- low-density a-InGaZnO4 model with ρ = 5.53 g·cm⁻³, O atom (bonded to 2 In and 1 Zn; 2.74 Å from the defect) at interstitial H (charge -1; as a hydroxyl; nearest metals Ga at 2.4 Å, In at 2.6 Å, In at 2.8 Å, Ga at 2.8 Å and In at 2.8 Å): r2SCAN (remark: such values missed their lab check; a learned potential made the glass; the structure isn't a minimum in HSE06; metals trap two of the electrons, and in HSE06 such forms are almost never as stable as charge +1; includes a lasting rearrangement of the glass) ¹⁷O C_Q 4.48 MHz, η (EFG) 0.14